{"compound": "Y8Sn3AsTe4", "space_group": "R-3m", "method": "r²SCAN+rVV10", "unscreened Drude plasma energy [eV]": 2.69, "minimum unscreened ħω_p over polarizations [eV]": 2.63, "lowest plasmon energy [eV]": 15.12, "fraction of incident sunlight absorbed by an opaque specimen [%]": 62, "visible light transmittance of a 10 nm film [%]": 39, "width of the photon-energy range with hyperbolic dispersion [eV]": 0.00}
{"compound": "AlB2", "space_group": "P6/mmm", "method": "r²SCAN", "ε_2^inter(0.5 eV)": 2.3, "ε_2^inter(0.75 eV)": 1.9, "ε_2^inter(1 eV)": 1.8, "ε_2^inter(1.25 eV)": 1.7, "ε_2^inter(1.5 eV)": 1.8, "ε_2^inter(2 eV)": 2.4}
{"compound": "Li2AgPuCl6", "space_group": "R3", "method": "r²SCAN+U", "average Li Bader charge [e]": 0.92, "average Ag Bader charge [e]": 0.65, "average Pu Bader charge [e]": 2.07, "average Cl Bader charge [e]": -0.76}
{"compound": "ordered HfCoIrIn0.5Al0.5", "space_group": "P-4m2", "method": "r²SCAN", "total magnetic moment per atom [μ_B/atom]": 0.0}
{"compound": "Ce2TiO5", "space_group": "Pnma", "method": "r²SCAN+U", "total magnetic moment per atom [μ_B/atom]": 0.2}
{"compound": "Mo5Mn5Si6", "space_group": "Amm2", "method": "r²SCAN", "average volume of molybdenum atoms by Bader partitioning [Å³]": 15.2, "average volume of manganese atoms by Bader partitioning [Å³]": 10.6, "average volume of silicon atoms by Bader partitioning [Å³]": 13.7}
{"compound": "MgRu6P4", "space_group": "P-6m2", "method": "r²SCAN", "L*": 78, "CIELAB a*": -1, "CIELAB b* (+ yellow, − blue)": 7, "colour coordinate C* (CIELAB)": 7}
{"compound": "BaGd2Si3O10", "space_group": "P21/m", "method": "r²SCAN", "V_zz at the Ba nucleus [×10²¹ V/m²]": 8.73, "electric field gradient asymmetry η at the barium nucleus": 0.19, "Ba quadrupolar coupling magnitude [MHz]": 49.8, "position of the highest-frequency peak in the barium NQR spectrum [MHz]": 25.1, "V_zz at the Gd nucleus [×10²¹ V/m²]": 11.9, "electric field gradient asymmetry η at the gadolinium nucleus": 0.59}
{"compound": "YIrAl5", "space_group": "P4/mmm", "method": "r²SCAN", "average volume of yttrium atoms by Bader partitioning [Å³]": 15.4, "average volume of iridium atoms by Bader partitioning [Å³]": 41.7, "average volume of aluminum atoms by Bader partitioning [Å³]": 13.9}
{"compound": "Eu6RuO12", "space_group": "R-3", "system": "99Ru Mössbauer spectrum", "method": "r²SCAN", "Ru Mössbauer shift δ (w.r.t. Ru metal) [mm/s]": 0.09, "signed quadrupole coupling constant (QCC) of Ru [mm/s]": 0.35, "V_zz at the Ru nucleus [×10²¹ V/m²]": 4.47, "electric field gradient asymmetry η at the ruthenium nucleus": 0.00}
{"compound": "Rb2TaNiS4", "space_group": "Fddd", "method": "r²SCAN+rVV10", "average Rb Bader charge [e]": 0.83, "average Ni Bader charge [e]": 0.50, "average Ta Bader charge [e]": 1.93, "average S Bader charge [e]": -1.02}
{"compound": "LaYPd6", "space_group": "P4/mmm", "method": "r²SCAN", "per-atom electron population of the occupied La(5d) states": 2.2, "E_F-referenced center of mass of the occupied La 5d partial DOS [eV]": -2.93, "per-atom electron population of the occupied La(4f) states": 0.3, "E_F-referenced center of mass of the occupied La 4f partial DOS [eV]": -2.41, "per-atom electron population of the occupied Y(4d) states": 1.9, "E_F-referenced center of mass of the occupied Y 4d partial DOS [eV]": -2.82}
{"compound": "LaEuPt2Ge4", "space_group": "Amm2", "method": "r²SCAN", "Ge-4p N(E_F) per eV per Ge atom": 0.31}
{"compound": "La2Cu2Al", "space_group": "C2/c", "method": "r²SCAN", "per-atom electron population of the occupied Al(3p) states": 2.4, "E_F-referenced center of mass of the occupied Al 3p partial DOS [eV]": -1.90}
{"compound": "Sc(SeO3)Br", "space_group": "Pnma", "method": "r²SCAN shifted to the HSE06 gap", "a-axis refractive index at 589 nm": 1.97, "n_b(589 nm)": 2.03, "refractive index along the c axis at 589 nm": 2.07}
{"compound": "Sr2Pt8P", "space_group": "Amm2", "method": "r²SCAN", "V_zz at the Sr nucleus [×10²¹ V/m²]": 2.93, "electric field gradient asymmetry η at the strontium nucleus": 0.50, "Sr quadrupolar coupling magnitude [MHz]": 21.6, "position of the highest-frequency peak in the strontium NQR spectrum [MHz]": 3.52, "V_zz at the P nucleus [×10²¹ V/m²]": 3.37, "electric field gradient asymmetry η at the phosphorus nucleus": 0.62}
{"compound": "YPdF7", "space_group": "P21/c", "method": "r²SCAN", "V_zz at the Y nucleus [×10²¹ V/m²]": -5.61, "electric field gradient asymmetry η at the yttrium nucleus": 0.23}
{"compound": "BaCuSeF", "space_group": "P4/nmm", "method": "r²SCAN", "per-atom electron population of the occupied Ba(5p) states": 6.0, "occupied Ba 5p band centre relative to the VBM [eV]": -13.08, "per-atom electron population of the occupied Cu(3d) states": 9.8, "occupied Cu 3d band centre relative to the VBM [eV]": -1.91, "per-atom electron population of the occupied Se(4p) states": 5.1, "occupied Se 4p band centre relative to the VBM [eV]": -3.37}
{"compound": "ordered CsTe0.5S1.5", "space_group": "P21/c", "method": "r²SCAN+rVV10", "formation energy [eV atom⁻¹]": -0.9}
{"compound": "alpha-zinc diphosphate", "method": "r²SCAN", "E_g (r2SCAN, no SOC) [eV]": 4.56}
{"compound": "LiPbTiF6", "space_group": "Cc", "method": "HSE06", "calculated band-gap energy [eV]": 3.3}
{"compound": "YIr2Al9", "space_group": "I41/amd", "system": "193Ir Mössbauer parameters", "method": "r²SCAN", "Ir Mössbauer shift δ (w.r.t. Ir metal) [mm/s]": 0.55}
{"compound": "Ca2GdO3", "space_group": "P-3m1", "method": "r²SCAN", "per-atom electron population of the occupied Gd(5d) states": 1.7, "E_F-referenced center of mass of the occupied Gd 5d partial DOS [eV]": -3.89, "per-atom electron population of the occupied Gd(4f) states": 7.1, "E_F-referenced center of mass of the occupied Gd 4f partial DOS [eV]": -5.77, "per-atom electron population of the occupied O(2p) states": 5.2, "E_F-referenced center of mass of the occupied O 2p partial DOS [eV]": -5.53}
{"compound": "RaAg2GeS4", "space_group": "I-42m", "method": "r²SCAN", "electron effective mass in the ab plane [m₀]": 0.21, "electron m* (∥ c) [m₀]": 0.29}